Calculated properties

| compound | system | method | remark | E_rem, lowest value among the sites found, any ligands sourced from the surface [eV] |
|---|---|---|---|---|
| HCl-adsorbed a-HfO2 (10.0 HCl/nm², initially bare surface) | removal of one surface atom as HfCl4(g), cell area 1.20 nm² | rev-vdW-DF2//r2SCAN+rVV10 | not checked against measurements; a rebuilt layer, which a real surface needn't reach; an upper bound; one patch of a glass that a learned potential made | 1.81 |
| Ge(100)-(2×1) with singly Cl-capped dimer atoms and 6.3 O/nm² adsorbed | removal of one surface atom as GeCl(g), cell area 1.28 nm² | rev-vdW-DF2//r2SCAN+rVV10 | not checked against measurements; a rebuilt layer, which a real surface needn't reach; an upper bound | 3.24 |
| initially bare Si(111), with adatoms and rest atoms (2×2), after adsorbing 5.9 HCl per nm² | removal of one surface atom as SiCl3(g), 1.53 nm² cell | RPBE//r2SCAN+rVV10 | not checked against measurements; a rebuilt layer, which a real surface needn't reach; an upper bound | 2.12 |
| originally bare ZrN(100) in which 2.4 N per nm² were replaced by 2 O apiece | removal of one surface atom as Zr(g), cell area 0.84 nm² | rev-vdW-DF2//r2SCAN+rVV10 | not checked against measurements; a rebuilt layer, which a real surface needn't reach; an upper bound | 8.39 |